* amorphous InGaZnO4 of low density (5.53 g/cm³), O atom (bonded to 3 Ga; 3.22 Å from the defect) at an O vacancy holding one H (charge -1; as H on metal; the missing O was bonded to 1 Ga and 2 Zn; nearest metals Zn at 1.8 Å, Zn at 2.5 Å, Ga at 2.7 Å, Zn at 3.4 Å and Ga at 3.8 Å): LAK on r2SCAN geometries (remark: such values missed their lab check; a learned potential made the glass; metals trap two of the electrons, and in HSE06 such forms are almost never as stable as charge +1) ¹⁷O QCC (C_Q) 4.97 MHz